First-principles data

Within r2SCAN meta-GGA, a dilute Ir impurity in ordered W$_{0.25}$Mo$_{0.75}$ [Fm$\bar{3}$m] is found to have a heat of solution of Ir of 0.34 eV, a heat of solution of Ir at saturation of 1.02 eV, a change of volume by one atom of Ir of -1.5 Å³ and a binding energy of Ir with a vacancy of 0.53 eV.

Within r2SCAN meta-GGA, a dilute Ir impurity in FeB-type HfSi is found to have a heat of solution of Ir of -0.78 eV, a heat of solution of Ir at saturation of 0.99 eV and a change of volume by one atom of Ir of 7.1 Å³.

A dilute Ir solute in Hf6CN2 [P-31m] was studied in r2SCAN meta-GGA, where its heat of solution of Ir equals 0.41 eV, its heat of solution of Ir at saturation equals 2.75 eV and its change of volume by one atom of Ir equals 16.5 Å³.